According to transition-state theory on rev-vdW-DF2//r2SCAN+rVV10, the reaction Mo(CO)6 → Mo(CO)5* + CO* at a full inhibitor layer of benzotriazole (bound by benzotriazole → C6H5N3*; 2.0 per nm²) on bare Mo(110) (1.54 nm² cell, gas at 10 Pa) (remark: not checked against measurements; a higher saddle may lie on the way; from a constrained structure, not a true saddle; the inhibitors move aside, over an unknown barrier; with estimated vibrations) has a common logarithm of the rate coefficient for the reverse process (per second) at 250 °C of 4.8 and a log10(r_fwd / s⁻¹) per site at 250 °C, reverse reaction neglected of 4.1.